r2SCAN+D3(BJ) run on trigonal Hf4SnS9Se (P3m1), P = 6 GPa finished: harmonic mean of the directional hole effective masses = 0.329 m₀
mTASK run on Mg2TeO5 (C2/c) (remark: doubtful) finished: harmonic mean of the directional hole effective masses = 3.200 m₀
DFT-PBEsol run on triclinic ordered BeSiP1.5As0.5 (P1), P1-ordered, unlike-pair fraction 58% finished: harmonic mean of the directional hole effective masses = 0.312 m₀, ΔE relative to the C2 configuration = 37.74 meV/atom
rVV10 run on LaBiH2I4 (C2/m) finished: harmonic mean of the directional hole effective masses = 1.213 m₀
PBEsol+D3(BJ) run on tetragonal CH4As2O (P-421m), P = 3 GPa finished: harmonic mean of the directional hole effective masses = 1.470 m₀
DFT-r2SCAN run on rhombohedral AgBC4PN3 (R3m), +2.4% uniaxial deformation along [11-20], cell otherwise fixed (remark: doubtful) finished: harmonic mean of the directional hole effective masses = 2.257 m₀
HSE06+D3 run on monoclinic C2As2F12N2Te4 (P21/c), P = 2 GPa (remark: doubtful) finished: harmonic mean of the directional hole effective masses = 3.440 m₀
DFT-r2SCAN run on delafossite LaCuO2 (R-3m), biaxial ε_∥ = +1.6%, (10-10) plane (remark: doubtful) finished: harmonic mean of the directional hole effective masses = 2.236 m₀
r2SCAN+rVV10 run on orthorhombic InGaS3 (Cmc21), biaxial ε_∥ = -1.2%, (010) plane finished: harmonic mean of the directional hole effective masses = 0.811 m₀
DFT-PBEsol run on monoclinic ordered Sn0.2Ge0.8Te (Cm), +2% uniaxial strain parallel to [100] finished: harmonic mean of the directional hole effective masses = 0.128 m₀, E(ε) − E(0) = 1.509 meV/atom, uniaxial stress (tension positive) = 0.920 GPa
DFT-PBEsol run on tetragonal ordered Mg0.2Zn0.8S0.2Te0.8 (I-4m2), +3% uniaxial strain parallel to [110] finished: harmonic mean of the directional hole effective masses = 0.242 m₀, E(ε) − E(0) = 2.928 meV/atom, uniaxial stress (tension positive) = 1.228 GPa
r2SCAN+rVV10+SOC run on monoclinic Pb6H18F2N2Pd (C2/m) finished: harmonic mean of the directional hole effective masses = 0.662 m₀